Calculated properties

Calculations on 1L-NbOCl$_{2}$ in the NbOI$_{2}$-type phase (at +4% biaxial strain, in a form with the cell's two metals shifted opposite ways, on the polar form's lattice) with LDA (remark: not checked against measurements) yield an energy relative to the polar phase of 12.21 meV per 8-atom cell.
With LDA, we obtain for an NbOI2-type monolayer of NbOI2 (at +2% strain along the metal-oxygen chain axis with the other axis held, in a form with the cell's two metals shifted opposite ways, on the polar form's lattice) (remark: not checked against measurements) an energy relative to the polar phase of 2.70 meV per 8-atom cell.